| Compound | Symmetry | Case | Functional | Remark | Result |
|---|---|---|---|---|---|
| m-zirconium(IV) oxide | - | osmium replacing zirconium, net spin moment: 1 μB for charge -1, 0 μB for charge -2 | HISS | - | mass-weighted atomic displacement between the relaxed -1 and -2 charge states 3.35 amu^½ Å; largest atom displacement on changing charge state, -1/-2 0.19 Å |
| monoclinic HfO2 | P21/c | Fe on Hf's site, net spin 5 μB at charge -1 and 4 μB at charge -2 | DD-r2SCAN | from an extrapolated curve; such barriers missed their lab check, and real ones can be far lower | height of the crossing point above the initial-state minimum in the configuration coordinate diagram, electron capture at q = -1 0.58 eV |
| amorphous In-Ga oxide (In:Ga = 1:5) | - | O atom (bonded to 1 In and 2 Ga at 1.84 to 2.12 Å), defect-free, quenched sample 1 | r2SCAN with semicore states | such values missed their lab check; a learned potential made the glass | ¹⁷O C_Q 6.85 MHz |
| tetragonal magnesium difluoride | - | hafnium replacing magnesium, Δμ_i = 0 for all elements, relative to the elemental phases | rev-vdW-DF2 with HSE06 band edges | an unsure finite-size correction; not checked against measurements | midgap formation energy 0.44 eV; preferred defect charge q with the electron chemical potential at mid-gap 2 e |